Calculated properties

MACE-MPA-0 (machine-learned potential) run on PtIr2Cu3 (#187) finished: softest optical mode frequency at q = 0 (negative if unstable) = 42.35 cm⁻¹
MACE-MPA-0 (machine-learned potential) run on SrAgGe3 (I4mm) finished: volume per atom = 22.8 A^3/atom
HSE06 hybrid DFT run on HgZn5S4Te2 (R3) finished: calculated band gap = 1.53 eV
r2SCAN meta-GGA run on As2O2Se (#139) finished: DOS within ~0.2 eV of E_F = 0.041 states/eV per atom
r2SCAN meta-GGA run on zinc oxide (#160), +1.5% uniaxial strain along [0001] finished: calculated lowest direct band-gap energy E_dir = 1.154 eV; vs measured: unstrained ZnO (P63mc): band gap 3.37 eV (300 K)
HSE06 hybrid DFT run on SnGe2 (P-3m1) finished: DOS within ~0.2 eV of E_F = 0.029 states/eV per atom
HSE06 hybrid DFT run on Ba2SiGeO6 (#4) finished: E_form = -2.72 eV atom⁻¹
AM05 run on HgIn4As4Te (R3m) finished: calculated band gap = 0.00 eV
GGA-PBEsol run on Ga2AsSb (#156), +2.4% uniaxial strain along [11-20], other dimensions held finished: ΔE vs. the undeformed cell = 4.557 meV atom⁻¹, σ (uniaxial, tension positive) = 2.381 GPa
SCAN run on ZnTlAlSe3Te (#1) finished: calculated lowest direct band-gap energy E_dir = 0.809 eV
GGA-PBEsol run on HfSnO4 (#119), +0.8% biaxial strain in the (110) plane (remark: without LO-TO splitting) finished: top zone-centre optical mode = 708 cm⁻¹
GGA-PBEsol run on lithium azide (#166) finished: electron effective mass m* = 1.62 m_0
mBEEF run on WN (Pm-3m) finished: calculated band gap = 0.00 eV
PBEsol+D3(BJ) run on Ga2BAlN3Sb (Pm) finished: DOS within ~0.2 eV of E_F = 0.088 states/eV per atom
r2SCAN+rVV10 run on TiRu3B (Pm-3m) finished: volume per atom = 13.1 A^3/atom
HSE12 run on Hf3ScAg4 (#107) finished: calculated band gap = 0.00 eV
r2SCAN meta-GGA run on Y2MoWO8 (C2) finished: DOS within ~0.4 eV of E_F = 0.223 states/eV per atom, Γ-point frequency of the computational cell's topmost phonon branch = 825.8 cm⁻¹
PET-OMat-S (machine-learned potential) run on Rb2K2Sr3CaSb4 (#42) finished: E_form = -0.76 eV atom⁻¹
r2SCAN meta-GGA run on Ca2BiSb2 (Immm) finished: volume per atom = 30.5 A^3/atom
r2SCAN meta-GGA run on MgZn3S2Se2 (#42) (remark: without LO-TO splitting) finished: top zone-centre optical mode = 341 cm⁻¹
GFN1-xTB (tight binding) run on r-boron nitride (#160), +2% uniaxial strain along [11-20], other dimensions held finished: ΔE vs. the undeformed cell = 9.303 meV atom⁻¹, σ (uniaxial, tension positive) = 15.81 GPa
HISS run on Sr3PbO4 (#38), +4.5% biaxial strain in the (100) plane finished: calculated lowest direct band-gap energy E_dir = 3.186 eV
r2SCAN meta-GGA run on Hf3MoCN3 (#38) finished: volume per atom = 11.5 A^3/atom
HSE06 hybrid DFT run on Ca2Zn (#140) (remark: doubtful: the k-mesh, or the interpolation on it, may be too coarse) finished: Γ-point frequency of the computational cell's topmost phonon branch = 168.9 cm⁻¹
r2SCAN+D3(BJ) run on 2H-VS2 (P63/mmc) finished: volume per atom = 17.5 A^3/atom
r2SCAN meta-GGA run on MgHg3S2Te2 (#160), +1% biaxial strain in the (0001) plane (remark: without LO-TO splitting) finished: top zone-centre optical mode = 272 cm⁻¹
mTASK run on alpha-SnSe (Pnma) finished: calculated band gap = 1.45 eV; vs measured: band gap 0.9 eV (Pnma, indirect)
GGA-PBEsol run on La2Ag2SiSn (P3m1) finished: softest optical mode frequency at q = 0 (negative if unstable) = 69.69 cm⁻¹
r2SCAN meta-GGA run on CsRbHCl (R3m), +1.6% biaxial strain in the (0001) plane, other dimensions held finished: softest optical mode frequency at q = 0 (negative if unstable) = 48.30 cm⁻¹
DFT-LDA run on TaVMoIr (F-43m) finished: DOS within ~0.2 eV of E_F = 0.931 states/eV per atom, mean Fermi speed = 3.066 10⁵ m/s
SG4 run on Sr3SbBr3 (#221) finished: hole effective mass m_h* harmonically averaged over directions = 0.307 m_0, G_H = 17.08 GPa, E_Hill = 42.51 GPa, elastic stiffness constant C11 = 69.60 GPa, elastic stiffness constant C12 = 6.80 GPa
HSE06 hybrid DFT run on KLiF2 (#12) (remark: doubtful: the cell and its end members may not have kept one structure) finished: mixing enthalpy with respect to Fm-3m KF and Fm-3m LiF = 92.14 meV atom⁻¹